Computed values

## α-gallium(III) nitride, $\mathrm{N_{i}}$, charge 0, spin 1/2, about Cs symmetry, nucleus: N with 1 N at 1.34 Å and 2 Ga at 1.89 Å, part of the defect, 1.34 Å from the atom with the most spin
r2SCAN on HSE06 geometries results
C$_Q$(¹⁴N): -5.17 MHz
spin density integrated over the atom's Voronoi cell: 0.197 electrons

## β-Si3N4 (P63/m), Ge on N's site, charge 0, spin 1/2, on the N site with 3 Si at a mean 1.73 Å, about C3h symmetry, nucleus: N with 3 Si at 1.76 Å, 2.84 Å from the atom with the most spin, mean of 2 alike
r2SCAN on HSE06 geometries results
remark: this charge is never the stable one
C$_Q$(¹⁴N): -2.27 MHz
spin density integrated over the atom's Voronoi cell: 0.102 electrons